Simulation summary

rhombohedral molybdenum diboride by r2SCAN+rVV10 -> ΔE_f -0.5 eV atom⁻¹ [experiment: MoB2 (phase not stated): formation enthalpy -23 kcal/mol (298 K)]
monoclinic Tl2Ca3O6 (thallium calcium oxide) (C2) by r2SCAN meta-GGA -> ΔE_f -2.1 eV atom⁻¹
triclinic RbCu5S3 (rubidium copper sulfide) (P1), NM calculation by r2SCAN meta-GGA -> ΔE_f -0.4 eV atom⁻¹
BaZn2F6 (P-31m) by r2SCAN meta-GGA -> ΔE_f -3.1 eV atom⁻¹
trigonal Ba3HfTi2O9 (barium hafnium titanium oxide) (P-3m1) by r2SCAN+rVV10 -> ΔE_f -3.6 eV atom⁻¹
ScMg2Al20 (Amm2) by r2SCAN meta-GGA -> ΔE_f 0.0 eV atom⁻¹
La3Ni4I (P-6m2) by r2SCAN+rVV10 -> ΔE_f -0.6 eV atom⁻¹
SrVO3(OH) (P1) by r2SCAN meta-GGA -> ΔE_f -2.6 eV atom⁻¹
rhombohedral Ir3Te8 (iridium telluride) (R-3) by r2SCAN meta-GGA -> ΔE_f -0.3 eV atom⁻¹
B6As (R-3m) by HSE06+D3 -> ΔE_f -0.2 eV atom⁻¹
orthorhombic ReO3Br (Pmn21) by r2SCAN+rVV10 -> ΔE_f -1.3 eV atom⁻¹
trigonal SrZn2P2 (strontium zinc phosphide) (P-3m1) by r2SCAN meta-GGA -> ΔE_f -0.8 eV atom⁻¹